Simulation summary

Q: What does DFT-PBEsol give for ordered Ba2Sb0.5P0.5 in Cmcm?
A: The Debye characteristic temperature from elastic data is 160.5 K.